Q: What does HSE06 give for a neutral copper vacancy defect (next to 4 Cu, 4 Pd and 4 Pt) in Cu3PdPt2 in P4/mmm, tetragonal (54-atom supercell, elemental reference states) (remark: doubtful: it includes the strain energy of another functional's geometry)?
A: The formation enthalpy is 1.56 eV.

Q: What does PET-MAD-S 1.6 (machine-learned potential) give for a neutral sulfur vacancy defect (site 2 of 2) in Zn7S2Te5 in R3m, rhombohedral (42-atom supercell, elemental reference states)?
A: The formation enthalpy is 3.67 eV.

Q: What does HSE06 give for the (11-20) face of MnYCsBr6 in P312, trigonal (14.0 Å slab)?
A: The conduction band minimum below the vacuum level is 2.68 eV.

Task: estimate the r2SCAN+rVV10 result for NaSnBr3 (sodium tin tribromide) in Cmc2_1, orthorhombic.
Answer: a 4.258 Å, lattice constant b 20.44 Å, cell length c 7.258 Å, crystal density 4.011 g/cm^3, ⟨dNN⟩ 2.852 Å and average interlayer spacing 10.22 Å

Q: What does PBEsol+DMFT give for RhIrMnTa in I-4m2, tetragonal?
A: The maximum PM-phase persistent d-shell moment is 3.021 μ_B and the max. d-shell μ_inst is 3.324 μ_B.

Q: What does HISS give for the (100) face of RuCs4O4 in I4/m, tetragonal (8.5 Å slab) (remark: not the ground state)?
A: The maximum local spin moment is 1.190 μ_B.

Task: estimate the r2SCAN+D3(BJ) result for a sheet of Sc2O2ClBr in Pmm2 (2 layers) (remark: doubtful).
Answer: conduction band minimum below the vacuum level 4.07 eV

Task: estimate the MS0 result for Nb substituting for Cd in zinc-blende CdTe in F-43m (6.25% Nb) (remark: doubtful: the moment doesn't fit the electron count, so bands are partly filled on this k-mesh).
Answer: total magnetic moment per cell 2.751 μ_B and maximum local spin moment 1.725 μ_B

Task: estimate the PBEsol result for a (110) thin film of Au2MnMg (thickness of about 9 Å, with substitution of the outermost Mg by Al).
Answer: work function Φ 4.62 eV

Q: What does rev-vdW-DF2 give for neutral molybdenum on the tungsten site in Mo7W in P4/mmm, tetragonal (W-rich limit, 32-atom supercell) (remark: doubtful: it includes the strain energy of another functional's geometry)?
A: The formation enthalpy is 0.01 eV.

Task: estimate the HSE12 result for MnNbLaGe2 in I-4m2, tetragonal.
Answer: total magnetic moment per atom 0.60 μB per atom

Task: estimate the LAK result for the (010) face of Hf2MgO5 in Cmcm, orthorhombic (10.3 Å slab) (remark: doubtful: it includes the strain energy of another functional's geometry).
Answer: surface formation energy 2.00 J/m2

Task: estimate the PBEsol result for a neutral Rh vacancy in Rh2Pt7 in P-31m (27-atom cell).
Answer: density of states within about 0.4 eV of the Fermi energy 1.507 states/eV per atom

Task: estimate the EAM (force field) result for Ag8Al3 in C2/m.
Answer: polycrystalline shear modulus in the Voigt-Reuss-Hill approximation 30.22 GPa, modulus of elasticity (Hill average) 82.28 GPa, VRH Poisson's ratio 0.361, longitudinal wave velocity of the polycrystalline aggregate 4.056 km/s, S-wave velocity of the polycrystalline material 1.890 km/s and elastic Debye temperature θD 247.2 K

Task: estimate the vdW-DF2 result for the (100) face of NiZnLaGe2 in I-4m2, tetragonal (6.2 Å slab) (remark: doubtful).
Answer: density of states within about 0.2 eV of the Fermi energy 0.664 states/eV per atom

Q: What does GAM give for Au5Ni3 in Cmmm, orthorhombic?
A: The density of states within about 0.4 eV of the Fermi energy is 1.358 states/eV per atom, the degree of spin polarisation around EF is -35.83 % and the maximum local spin moment is 0.242 μ_B.